When the surface reaction SiH4_ads + I_ads → SiH3_ads + HI_ads on Si-terminated TaSi2(10-12) is calculated with RPBE//rev-vdW-DF2 (remark: the surface itself rearranges; the barrier may be far too high, as the path may not begin at the reactant's lowest pose), the activation barrier from reactants adsorbed at infinite separation is 1.40 eV. We ran rev-vdW-DF2 on Ni_Si in CoSi2(111) (Si termination, depth 6.1 Å) and found that its vertical offset of Ni above the highest atoms of the clean substrate is -6.11 Å, its Ni displacement from the ideal lattice site is 0.02 Å, its nearest-neighbor Ni–Co distance is 2.32 Å, its nearest-neighbor Ni–Si distance is 2.66 Å, its Bader charge on Ni is -0.02 e and its largest atomic displacement in the host lattice is 0.05 Å.